Computed values

| formula | space group | functional | result |
|---|---|---|---|
| Ca2Pd3ZnSn4 | P-4m2, tetragonal | DFT (r2SCAN) | plasma frequency 5.28 eV; rms Fermi velocity 7.56 ×10⁵ m/s; resistivity times mean free path 13.8 ×10⁻¹⁶ Ω m²; lowest plasma frequency 4.55 eV; highest plasma frequency 5.61 eV; resistivity times mean free path along best axis 11.8 ×10⁻¹⁶ Ω m² |
| Cd5(AsO4)3Cl | P63/m, hexagonal | DFT (r2SCAN) | electron density of states mass 0.29 m_e; effective density of conduction states at 300 K 3.8e+18 per cm³; distance to the next conduction band 2.51 eV; hole mass 1.4 m_e; hole density of states mass 5.6 m_e; effective density of valence states at 300 K 3.4e+20 per cm³ |